Computed values

Compound; Space group; Case; Theory; Remark; Substitution energy [eV]
Ca2RhNiGe2; P-4m2; Ag dopant on a Rh site, sublattice concentration 1/4; r2SCAN meta-GGA; -; 1.3
wurtzite GaAs; P63mc; Ta substituting for Ga, 1 in 24; MACE-MPA-0 (machine-learned potential); -; 1.8
B4 MgSe; -; Ca dopant on a Mg site, sublattice concentration 1/18; MACE-MPA-0 (machine-learned potential); -; -0.9
SrMnP; P4/nmm; Re dopant on a Mn site, sublattice concentration 1/8; GGA-PBEsol; -; 0.7
In4GaAlSb6; C2; Cd dopant on an In site (site 2 of 4), sublattice concentration 1/12; r2SCAN+rVV10+SOC; doubtful: it includes the strain energy of another functional's geometry; 0.1
NbMo3Se7Te; P1; Al dopant on a Mo site (next to 5 Se and 1 Te), sublattice concentration 1/6; HSE06+D3(BJ); doubtful: it includes the strain energy of another functional's geometry; 2.9
Mg4YCu; Cmmm; Cd dopant on a Mg site (site 2 of 6), sublattice concentration 1/32; GGA-PBEsol; -; -0.3
Bi2Fe4O9; Pbam; Cd dopant on a Bi site, sublattice concentration 1/4; GGA-PBEsol; "not the ground state; doubtful"; 0.8
Sr2Zn4In3Ge; C222; Au dopant on a Zn site (site 2 of 3), sublattice concentration 1/12; HSE06 hybrid DFT; -; -0.4
hexagonal YGaO3; P6_3cm; C dopant on a Ga site, sublattice concentration 1/6; DFT-LDA; doubtful: it includes the strain energy of another functional's geometry; 5.7
CaMg2Co9; C2/m; Zn dopant on a Mg site, sublattice concentration 1/6; r2SCAN meta-GGA; -; 0.3
Ti5Rh3; P6_3/mcm; Mo dopant on a Ti site (8-fold site), sublattice concentration 1/20; HSE06 hybrid DFT; -; 0.5
ZrWN; P4/nmm; P substituting for N, 1 in 8; HSE06 hybrid DFT; -; 1.6
BaPt3; C2/m; Ca dopant on a Ba site (20-fold site), sublattice concentration 1/9; r2SCAN meta-GGA; -; 0.1
Ga5AlPSb5; P1; Se dopant on a Sb site (site 5 of 5), sublattice concentration 1/10; MS1; doubtful: it includes the strain energy of another functional's geometry; -0.3
SnSi3; P3m1; Ge dopant on a Si site (site 3 of 9), sublattice concentration 1/27; r2SCAN meta-GGA; -; -0.1